The (310) surface of Li3OCl (Pm-3m) was studied in r2SCAN, where its surface energy per unit area equals 0.7 J m⁻².

The (21-31) surface of AgPb4V3O12 (P63) was studied in r2SCAN (remark: perhaps lowered by a distortion), where its surface energy per unit area equals 0.4 J m⁻².

Within r2SCAN, a (0001)-oriented SnSc4CsO2Te2 surface (No. 164) is found to have a surface energy per unit area of 0.1 J m⁻².

a (101)-oriented LiBiO4H2 surface (No. 14) was studied in r2SCAN+D4, where its surface energy per unit area equals 0.6 J m⁻².

a (001)-oriented FeMg5SiO8 surface (No. 71) was studied in r2SCAN, where its surface energy per unit area equals 1.0 J m⁻².

a (10-3)-oriented Nb2ZrCl6 surface (No. 2) was studied in r2SCAN+rVV10, where its surface energy per unit area equals 0.3 J m⁻².

a (11-1)-oriented MgCu12Bi11GdSr11S36 surface (No. 6) was studied in r2SCAN (remark: perhaps lowered by a distortion), where its surface energy per unit area equals 0.5 J m⁻².

a (10-12)-oriented InSiAsO6 surface (No. 149) was studied in r2SCAN (remark: may be polar), where its surface energy per unit area equals 1.4 J m⁻².

Within r2SCAN+rVV10, a (102)-oriented CdMgSi2As4 surface (No. 82) is found to have a surface energy per unit area of 0.8 J m⁻².

The (101) surface of LiSr4BiTe3 (Pmmn) was studied in r2SCAN, where its surface energy per unit area equals 0.5 J m⁻².

a (310)-oriented Al16LiTe8S16 surface (No. 8) was studied in r2SCAN, where its surface energy per unit area equals 0.5 J m⁻².

a (101)-oriented zinc silicon nitride surface (No. 122) was studied in r2SCAN (remark: may be polar), where its surface energy per unit area equals 2.9 J m⁻².

Within r2SCAN+rVV10, a (113)-oriented CO4SF2 surface (No. 101) is found to have a surface energy per unit area of 0.1 J m⁻².

a (311)-oriented Rh2CdS4 surface (No. 227) was studied in r2SCAN (remark: may be polar), where its surface energy per unit area equals 1.0 J m⁻².

a (001)-oriented Cs2GeSe3 surface (No. 12) was studied in r2SCAN, where its surface energy per unit area equals 0.2 J m⁻².

a (211)-oriented Heusler AlNbCo2 surface was studied in r2SCAN, where its surface energy per unit area equals 3.0 J m⁻².

a (01-12)-oriented Al4NiBeO8 surface (No. 166) was studied in r2SCAN+U, where its surface energy per unit area equals 2.1 J m⁻².

a (001)-oriented Zn2I3F surface (No. 36) was studied in r2SCAN, where its surface energy per unit area equals 0.1 J m⁻².

a (10-10)-oriented InZn2CuO4 surface (No. 164) was studied in r2SCAN, where its surface energy per unit area equals 1.0 J m⁻².

a (100)-oriented Be2Mo surface (No. 227) was studied in PBEsol, where its surface energy per unit area equals 3.5 J m⁻².

a (211)-oriented Sn2CdMgAs4 surface (No. 82) was studied in r2SCAN, where its surface energy per unit area equals 0.7 J m⁻².

Within r2SCAN, a (01-12)-oriented rhodium trifluoride surface (No. 167) (remark: may be polar) is found to have a surface energy per unit area of 1.3 J m⁻².

Within r2SCAN, a (11-2)-oriented Ga18GdB5N24 surface (No. 1) is found to have a surface energy per unit area of 1.5 J m⁻².

Within r2SCAN, a (11-2)-oriented Ge3Si5B20 surface (No. 1) (remark: may be polar) is found to have a surface energy per unit area of 2.5 J m⁻².

a (210)-oriented NiLaSi surface (No. 198) (no spin) was studied in r2SCAN, where its surface energy per unit area equals 1.3 J m⁻².

a (001)-oriented MgAg2SiSe3S surface (No. 8) was studied in r2SCAN, where its surface energy per unit area equals 0.3 J m⁻².

Within r2SCAN+rVV10, a (112)-oriented CuAg2PSe4 surface (No. 82) is found to have a surface energy per unit area of 0.5 J m⁻².

a (100)-oriented Pd8MgSb2 surface (No. 71) was studied in r2SCAN, where its surface energy per unit area equals 1.3 J m⁻².

Within r2SCAN, the (01-15) surface of La2Co5Ga2 (R-3m) is found to have a surface energy per unit area of 1.4 J m⁻².

a (10-1)-oriented CaSr2O3 surface (No. 12) was studied in r2SCAN+rVV10, where its surface energy per unit area equals 0.8 J m⁻².

Within r2SCAN, a (10-11)-oriented Bi4TlCs11O12 surface (No. 146) is found to have a surface energy per unit area of 0.3 J m⁻².

Within r2SCAN+rVV10, a (113)-oriented BiAu3Pt2Pd4 surface (No. 99) is found to have a surface energy per unit area of 1.6 J m⁻².